At the r²SCAN level, Ga8CoEr2 (#123) shows a bulk elastic modulus of 89 GPa.
At the r²SCAN level, IrFeMn2 (#119) shows a bulk elastic modulus of 157 GPa.
At the r²SCAN level, Zn2Pd9Sc (#123) shows a bulk elastic modulus of 165 GPa.
At the r²SCAN+rVV10 level, Ba6Te2Se3S (#12) shows a bulk elastic modulus of 38 GPa.
At the r²SCAN+rVV10 level, InRbS2 (#15) shows a bulk elastic modulus of 30 GPa.
At the r²SCAN level, NiSc2B6 (#55) shows a bulk elastic modulus of 209 GPa.
According to r²SCAN, Y2CuZn4Al3 (P-4m2) has a bulk elastic modulus of 87 GPa.
According to r²SCAN, NiCu2Au (I4/mmm) has a bulk elastic modulus of 176 GPa.
According to r²SCAN, PdSc4Ge3 (#25) has a bulk elastic modulus of 99 GPa.
At the r²SCAN level, Pt5NbTi4 (#123) shows a bulk elastic modulus of 218 GPa.
According to r²SCAN, Eu2O2S (P-3m1) has a bulk elastic modulus of 103 GPa.
At the r²SCAN level, ZnCuRh6 (#12) shows a bulk elastic modulus of 243 GPa.
At the r²SCAN level, Ag4S2F3 (#15) shows a bulk elastic modulus of 65 GPa.
According to r²SCAN, NpPS4 (#142) has a bulk elastic modulus of 39 GPa.
According to r²SCAN, LaNi4Al8 (I4/mmm) has a bulk elastic modulus of 128 GPa.
According to r²SCAN+U, V9Sc7O24 (#1) has a bulk elastic modulus of 196 GPa.